Simulation summary

* Cu₂GeSe₃ in Cm, No. 8: DFT-PBEsol mass per unit volume 5.621 g/cc, average distance from each atom to its closest neighbor 2.371 angstrom, lattice parameter a 6.869 angstrom, cell length b 11.82 angstrom, lattice constant c 6.755 angstrom, angle β between the conventional lattice vectors a and c 109.8 °; vs lab value: Cu2GeSe3 (tetragonal): density = 5.57 g/cm³ (300 K)